Computed values

We ran GGA-PBEsol on Pb1 Se2 Ta1 in P-6m2 (at a pressure of 1 GPa) and found that its relative volume variation is -1.408 %.